InGaAlSb3 in Cm; DFT (PBE); ΔHf -0.13 eV per atom